We ran transition-state theory on HSE06-D3(BJ)//r2SCAN+rVV10 on the reaction O-[C2H6ClSi]* + MoO2Cl2 → O-MoOCl2(O[C2H6ClSi])* at a full inhibitor layer of dichlorodimethylsilane (bound by SiMe2Cl2 + H* → SiC2H6Cl* + HCl; 2.8 per nm²), less one molecule per cell, on amorphous SiO2 with 4.1 OH per nm² (1.45 nm² cell, gas at 10 Pa) (remark: not checked against measurements; an unconfirmed saddle; one patch of a glass that a learned potential made; the product can fall back, so it assumes a further step that takes 1 s; the slab has a lower form; with estimated vibrations) and found that its log10 of the site-normalised net rate (s⁻¹) at 250 °C, parallel reactions not considered is -13.3, its log10 of the site-normalised net rate (s⁻¹) at 400 °C, parallel reactions not considered is -10.5 and its log10 of the site-normalised net rate (s⁻¹) at 550 °C, parallel reactions not considered is -10.4.